Simulation summary

Calculations on interstitial fluorine just below the Al/Ni-terminated (110) surface of NiAl (F adlayer at 5.7 at./nm² (4 at./cell), most weakly held atom buried at its energetically preferred site 2.15–4.3 Å down, rest of the layer still on the surface) with BEEF-vdW on rescaled rev-vdW-DF2 geometries (remark: the same calculation in rev-vdW-DF2 missed its lab check on pure metals; metastable, as a structure with a displaced host atom lies over 1 eV lower) yield a ΔE vs. F(ads) of 3.20 eV.